Simulation summary

Crystal, Case, Functional, Remark, Critical defect density n_c for a 10% loss of lattice thermal conductivity (LTC) at room temperature [cm^-3], Critical defect density n_c for a 50% loss of lattice thermal conductivity (LTC) at room temperature [cm^-3]
4H-SiC, "point defect Au_C, 4H phase, defect on the C h site, charge state +3, without free-carrier scattering, orientationally averaged", r2SCAN + T-matrix and Boltzmann transport, this method missed its lab check on dopants that give free carriers; the defect's scattering is probably a little low, 1.5e+18, 3.5e+19